DFT results

We ran rev-vdW-DF2 with HSE06 band edges on Fe_C in Si2CN4 [Aea2] (with the pure elements as reservoirs) (remark: not converged with the cell's size; not checked against measurements) and found that its formation energy with Fermi level in mid gap is 4.00 eV and its most stable charge with Fermi level in mid gap is 0.00 e.